We ran ωB97X-D3(BJ) on gaseous CoBr3 (name: cobalt tribromide) and found that its Co-Br distance (center to ligand) is 2.223 Å and its Br-Co-Br angle is 120 degrees.
When wurtzite GaN with 50% Sc on the cation sublattice ((0001) growth plane, +2% biaxial strain, disorder represented by a single quasi-random Ga24Sc24N48 supercell) is calculated with DFT (LDA) (remark: not checked against measurements), the electromechanical coupling kt² is 42.3 %.
When the (Al(Ga) + H(i)) complex in GaN (defect charge +1, Cs point symmetry) is calculated with RPBE at r2SCAN's lattice, the bond length H-N (at the defect) is 1.015 Å and the mean distance from Al to 4 N neighbours (for the defect's Al) is 1.883 Å.
When BC_ad → B_ad + Cad on Al3Ta(110) (Al termination) is calculated with r2SCAN+rVV10//rev-vdW-DF2 (remark: not checked against measurements), the reaction energy (each species adsorbed separately) is 1.71 eV.